DFT results

| compound | system | theory | remark | binding energy E_b of the zinc 2p3/2 level with respect to the vacuum level of the surface without adsorbates (calibrated to one measured line) [eV] |
|---|---|---|---|---|
| hydroxylated wurtzite ZnO(0001) with a bridging OH density of 5.6 × 10¹⁴ cm⁻² | surface Zn atom (bonded to 3 O, and to N of the adsorbate; 1.1 Å below the adsorbate-free surface's top heavy atom) beside the adsorbed product of the step O-Sn(iPr)(NMe2)2* + H2O → O-Sn(iPr)(NMe2)(OH)* + HNMe2 (earlier: Sn(iPr)(NMe2)3 binds at O-H and loses NMe2 as HNMe2), coverage 0.92 per nm² | HSE06 ΔSCF on r2SCAN+rVV10 geometries | its lab check passed, but had no case like this; the slab has an unscreened polarization field; the slab's own field lowers the top's lines by roughly 0.2 eV against the substrate's; its calibration, in a metal, may not carry over; the product may have lower forms | 1024.37 |